According to GGA-PBE, CsGeBrI2 [Cm] has a lowest zone-center optical phonon frequency (negative if imaginary) of 11.84 cm⁻¹.

According to MACE-MPA-0 (machine-learned potential), Ti3NiPd2Ge3 [Amm2] has a lowest zone-center optical phonon frequency (negative if imaginary) of 87.48 cm⁻¹.

According to MACE-MPA-0 (machine-learned potential), Zn6S5Te [P3m1] has a lowest zone-center optical phonon frequency (negative if imaginary) of 31.25 cm⁻¹.

According to PET-MAD-S 1.6 (machine-learned potential), CuPb4Se4S4 [R3m] has a lowest zone-center optical phonon frequency (negative if imaginary) of 24.47 cm⁻¹.

At the GGA-PBEsol level, Ga2InP2As [Imm2] shows a lowest zone-center optical phonon frequency (negative if imaginary) of 64.60 cm⁻¹.

At the Stillinger-Weber (force field) level, Cd2HgZn3S6 [P3m1] shows a lowest zone-center optical phonon frequency (negative if imaginary) of 37.16 cm⁻¹.

At the PET-OMAD-S (machine-learned potential) level, BaCaBi2Sb2 [Cm] shows a lowest zone-center optical phonon frequency (negative if imaginary) of 33.38 cm⁻¹.

At the PBE+D3(BJ) level, magnesium tin nitride [R3m] shows a lowest zone-center optical phonon frequency (negative if imaginary) of 109.0 cm⁻¹.